{"formula": "Heusler MnCo2Si", "sg": "Fm-3m", "case": "palladium substituting for cobalt, site fraction 1/16", "xc": "GGA-PBEsol", "D(E) averaged from about 0.4 eV below to about 0.4 eV above EF [states/eV per atom]": 0.410, "spin polarisation in the vicinity of the Fermi level [%]": 38.11, "net spin magnetization integrated over the cell [Bohr magnetons]": 40.99, "maximum atom-resolved spin moment [Bohr magnetons]": 3.029}
{"formula": "tetragonal CaNiGe", "sg": "P4/nmm", "case": "gallium substituting for germanium, site fraction 1/8", "xc": "r2SCAN+rVV10", "D(E) averaged from about 0.4 eV below to about 0.4 eV above EF [states/eV per atom]": 0.709}
{"formula": "monoclinic Zr2Mo3Si4", "sg": "P21/c", "case": "neutral argon interstitial, periodic cell with 36 atoms", "xc": "GGA-PBEsol", "D(E) averaged from about 0.4 eV below to about 0.4 eV above EF [states/eV per atom]": 0.555}
{"formula": "Sc4FeCo3", "sg": "I4/mmm", "case": "Ga substituting for Co (site 1 of 2), 1 in 12", "xc": "AM05", "D(E) averaged from about 0.4 eV below to about 0.4 eV above EF [states/eV per atom]": 0.802}
{"formula": "cubic PtGaGe", "sg": "F-43m", "xc": "r2SCAN+D3(BJ)-ATM+SOC", "D(E) averaged from about 0.4 eV below to about 0.4 eV above EF [states/eV per atom]": 0.290}
{"formula": "orthorhombic SrMg5In6", "sg": "Cmmm", "xc": "vdW-DF3-opt2", "D(E) averaged from about 0.4 eV below to about 0.4 eV above EF [states/eV per atom]": 0.416}
{"formula": "monoclinic La2Ni3Ga2", "sg": "P21/m", "case": "tin substituting for gallium, site fraction 1/8", "xc": "r2SCAN meta-GGA", "D(E) averaged from about 0.4 eV below to about 0.4 eV above EF [states/eV per atom]": 0.650}
{"formula": "monoclinic SrPt3P", "sg": "C2/m", "case": "potassium substituting for strontium, site fraction 1/6", "xc": "r2SCAN meta-GGA", "remark": "doubtful: the cells may differ in a second way, such as a distortion that only some of them made, so their differences needn't come from the stated change", "D(E) averaged from about 0.4 eV below to about 0.4 eV above EF [states/eV per atom]": 0.326}
{"formula": "cubic MgIrRhAl", "sg": "F-43m", "xc": "HSE12s", "D(E) averaged from about 0.4 eV below to about 0.4 eV above EF [states/eV per atom]": 0.228}
{"formula": "tetragonal Ti2TaNbC4", "sg": "I4/mmm", "xc": "GGA-PBEsol", "D(E) averaged from about 0.4 eV below to about 0.4 eV above EF [states/eV per atom]": 0.297}
{"formula": "tetragonal MnFe8Co3Ni4", "sg": "P4mm", "case": "germanium substituting for nickel (site 4 of 4), x_Ge = 25%", "xc": "r2SCAN meta-GGA", "D(E) averaged from about 0.4 eV below to about 0.4 eV above EF [states/eV per atom]": 0.729, "spin polarisation in the vicinity of the Fermi level [%]": -45.14, "maximum atom-resolved spin moment [Bohr magnetons]": 2.936}
{"formula": "MgNi2AsO6", "sg": "R3", "case": "neutral Mg interstitial, 40-atom cell", "xc": "DFT-LDA", "remark": "doubtful", "D(E) averaged from about 0.4 eV below to about 0.4 eV above EF [states/eV per atom]": 0.305, "spin polarisation in the vicinity of the Fermi level [%]": 18.21, "net spin magnetization integrated over the cell [Bohr magnetons]": 10.05, "maximum atom-resolved spin moment [Bohr magnetons]": 1.289}
{"formula": "Sr8AsP5", "sg": "I-4", "case": "Ca substituting for Sr (site 1 of 2), 12.5% Ca", "xc": "MGGAC", "D(E) averaged from about 0.4 eV below to about 0.4 eV above EF [states/eV per atom]": 0.843}
{"formula": "Cr8BC3", "sg": "P422", "xc": "r2SCAN meta-GGA", "D(E) averaged from about 0.4 eV below to about 0.4 eV above EF [states/eV per atom]": 0.816, "mixing energy relative to Cr2B and Cr2C in the I4/mcm structure [meV per atom]": 3.186}
{"formula": "Pd2Au5Ag", "sg": "Pbam", "case": "Cd substituting for Ag, 1 in 4", "xc": "GGA-PBEsol", "D(E) averaged from about 0.4 eV below to about 0.4 eV above EF [states/eV per atom]": 0.344}
{"formula": "tetragonal MgLaSb2", "sg": "P4/nmm", "case": "neutral lanthanum self-interstitial, periodic cell with 64 atoms", "xc": "OFR2", "D(E) averaged from about 0.4 eV below to about 0.4 eV above EF [states/eV per atom]": 0.464}